{"formula": "Mg2ZnO3", "sg": "P-3m1, trigonal", "xc": "PBEsol, with HSE06's band energies", "percentage of n-type resistivity due to acoustic-phonon scattering, rounded to the nearest 5% [%]": 0.00, "electron transport lifetime τtr [fs]": 37, "electron mobility along the highest-mobility axis (full matrix elements) [cm²/(V s)]": 210, "magnitude of the Seebeck coefficient at an electron concentration of 10¹⁸ cm⁻³ in that model [μV/K]": 310, "m*_DOS (electrons, HSE06 bands) [mₑ]": 0.33, "electron mobility perpendicular to the c axis in a tetragonal, trigonal or hexagonal crystal [cm²/(V s)]": 180}
{"formula": "CsSn2(AsO4)3", "sg": "R-3c, rhombohedral", "xc": "HSE06", "magnetization M [Bohr magnetons per atom]": 0.00}